DFT results

RPBE//rev-vdW-DF2 gives the reaction Si3H8* → SiH3SiH2* + SiH3* on Si-terminated C54-TiSi2(111) precovered with 1.7 C6H6 per nm² (1.82 nm² cell) a reverse activation barrier from the separately adsorbed products of 1.20 eV and an energy of the transition state relative to the gas-phase reactant of 1.35 eV. rev-vdW-DF2 gives an ordered monolayer of the thiol C12H10S (R-SH → RS* + H*, R = biphenyl-4-yl, H* on a surface anion) on clean rutile TiO<sub>2</sub>(110) slab (3.49 molecules per square nanometre, with 2 in the computational cell) (remark: this kind of calculation missed its lab check; sensitive to the slab's thickness; such tilts were far too large) a mean tilt of the tails from the surface normal of 42.5 degrees. r2SCAN ΔSCF gives an O atom (of a hydroxyl; neighbours Ga at 1.89 Å (which has 5 O), Zn at 1.95 Å (4 O); H at 0.985 Å; 0.99 Å from the defect) at interstitial H (charge -1; as a hydroxyl; nearest metals Zn at 2.4 Å, Zn at 2.5 Å, Ga at 2.5 Å, In at 2.8 Å and Ga at 3.0 Å) in amorphous In-Ga-Zn oxide (In:Ga:Zn = 2:1:3) (remark: a learned potential made the glass; metals trap two of the electrons, and in HSE06 such forms are almost never as stable as charge +1; includes a lasting rearrangement of the glass; without the cell's charged background, about 0.2 eV higher per unit of positive charge) a core-level O 1s binding-energy shift (relative to its element's mean in the defect-free film) of 0.96 eV. PBEsol on HSE06 geometries gives the complex formed by Ba replacing Hf and F replacing O in baddeleyite-type hafnium dioxide (charge 0, spin 1/2, on the O site with 3 Hf at a mean 2.08 Å, about C1 symmetry, nucleus: O with 1 O at 2.04 Å and 4 Hf at 2.13 to 2.76 Å, with the most spin) (remark: this charge is never the stable one) an isotropic ¹⁷O hyperfine coupling a of -61.8 MHz, an axial ¹⁷O hyperfine coupling b (A∥ = a + 2b) of -75.2 MHz, a quadrupole coupling eQVzz/h of ¹⁷O of -6.19 MHz and a net spin on the atom (in its Voronoi cell) of 0.470 electrons. PBEsol ΔSCF on HSE06 geometries gives an Al atom (bonded to 3 N at 1.87 to 1.90 Å; 1.9 Å from the defect's centre; 6.2 Å into the Al0.25Ga0.75N from the interface at the N face (000-1) of GaN) at an N vacancy (charge 0; spin moment 1 μB; 6.1 Å into the Al0.25Ga0.75N from the interface at the Ga face (0001) of GaN) in a stack of commensurately strained Al<sub>0.25</sub>Ga<sub>0.75</sub>N on (0001) GaN (remark: atoms' shifts narrowly missed their lab check; one small model of the interface; the alloy is an ordered stand-in; the mean of any spin-split line; includes a move of the unpaired electrons, which photoemission may not show; the frozen core made Al's shifts 12% off in test molecules) a core-level Al 2p binding-energy shift (relative to the same atom without the defect) of 0.04 eV. r2SCAN predicts that an In vacancy near the interface of pseudomorphic In0.5Ga0.5As on InP(001) (2.2 Å into the In0.5Ga0.5As from interface 1, at a site bonded to 4 As) (remark: one site in one model; one charge is only metastable; the defect moves or rebonds away from this site; the same calculation in HSE06 missed its lab check) has a transition level above valence band of In0.5Ga0.5As (+3/+2) of -0.13 eV, a transition level above valence band of In0.5Ga0.5As (+3/+1) of -0.36 eV and a transition level above valence band of In0.5Ga0.5As (+2/+1) of -0.58 eV. r2SCAN gives an O atom (bonded to 1 In and 3 Zn; 3.54 Å from the defect) at an O vacancy holding one H (charge -1; as H on metal; the missing O was bonded to 1 In and 3 Zn; nearest metals In at 1.5 Å, Zn at 1.8 Å, Zn at 1.9 Å, Zn at 2.2 Å and In at 3.3 Å) in amorphous indium-zinc oxide (1:3 In:Zn) (remark: such values missed their lab check; a learned potential made the glass; it may ionize in a larger cell; metals trap two of the electrons, and in HSE06 such forms are almost never as stable as charge +1) a quadrupole coupling C_Q of ¹⁷O of -1.46 MHz and a field-gradient asymmetry η of 0.48. ωB97M(2) with measured sublimation enthalpies predicts that the reaction Ir(CH2CHCHCH2)Cp(g) + 2/3 O2(g) → Ir(s) + CpH(g) + 5/6 CH2CHCHCH2(g) + 2/3 CO2(g) (remark: the same calculation in ωB97M-V missed its lab check) has a reaction enthalpy at 298 K of -2.30 eV. PBEsol on HSE06 geometries gives vanadium replacing Hf in zircon-type hafnium orthosilicate (charge 0, spin 1/2, about D2d symmetry, nucleus: O with 1 Si at 1.63 Å and 2 Hf at 2.12 to 2.26 Å, 4.33 Å from the atom with the most spin, mean of 8 alike) (remark: the sign means little, as η is near 1) a quadrupole coupling eQVzz/h of ¹⁷O of -2.62 MHz. PBEsol (partly with r2SCAN force constants) + T-matrix and Boltzmann transport predicts that Al on Ga's site in ZnInGaO4 (R3m) (ordered model, neutral, 1e20 defects/cm³) (remark: the same calculation in r2SCAN missed its lab check; the real, disordered material conducts heat much less well) has a mean phonon-defect scattering rate from the force-constant change alone (3 THz) of 3.1 ns⁻¹. HSE06 predicts that an O vacancy with one H 3.7 Å away (charge 0; as H on metal; the missing O was bonded to 3 Ga; the metals nearest to the vacant site are Ga at 1.7 Å, In at 2.2 Å, In at 2.3 Å, In at 3.0 Å and Ga at 3.4 Å) in amorphous indium-gallium oxide (1:2 In:Ga) (remark: not checked against measurements; a learned potential made the glass) has an energy relative to the mean of the two neighbouring charge states (positive if this form is never stable) of 1.80 eV. RPBE//rev-vdW-DF2 predicts that the reaction Ni(cyclo[C(CHCH3)CHCHCHCH])* → Ni* + cyclo[C(CHCH3)CHCHCHCH]* on Ni/Si-terminated NiSi(010) (axes b < a < c) (remark: this method puts whole depositions too far uphill; a bond is so stretched that an adsorbate may be little more than its pieces) has a reaction energy (each species adsorbed separately) of -0.37 eV. RPBE on r2SCAN+rVV10 geometries predicts that a capacitor at V = 0 (film: wurtzite Al<sub>0.67</sub>Sc<sub>0.33</sub>N (0001), both electrodes: TiN (111) with Ti termination) (8 cation planes thick, ordered alloy with zigzag chains of the rarer cation, rock-salt TiN strained to fit the film, single domain, with 1/3 O added for each outermost cation at its top interface, polarized toward the top interface) (remark: not checked against measurements; the electrode is strained by up to 5.6%) has a shift of the top interface's electron barrier from the stoichiometric interface's of -0.21 eV. HSE06 gives Na replacing Zr in ordered Hf<sub>0.5</sub>Zr<sub>0.5</sub>O<sub>2</sub> (Cmmm, #65) a displacement of the Na atom from the lattice site (charge +1) of 0.27 Å. DD-r2SCAN gives the complex formed by Mg replacing Ga and a missing Ga atom in wurtzite gallium(III) nitride (P6<sub>3</sub>mc, #186) (overall spin moment 2 μB when the defect charge is -2, 1 μB when it is -3) (remark: the pair isn't bound at some charges) a mass-weighted displacement ΔQ between the charge states (-2/-3) of 1.74 amu^½ Å and a largest displacement of an atom between the charge states (-2/-3) of 0.12 Å. PBEsol ΔSCF on r2SCAN+rVV10 geometries gives a W atom (in Cl3H2NW; bonded to N and 3 Cl, and to 2 O of the surface) of the adsorbed product of the step O-WCl4* + NH3 → O-WCl3(NH2)* + HCl (earlier: WCl5 binds at O-H and loses Cl as HCl) on α-cristobalite SiO2(101) with 4.9 single silanols per nm² (coverage 0.61 per nm²) (remark: not checked against measurements; the product may have lower forms; about the mean of a spin-split line; less sure for a transition metal in a compound) a core-level W 4f7/2 binding-energy shift (relative to W bonded to 6 F in gaseous WF6) of -5.05 eV.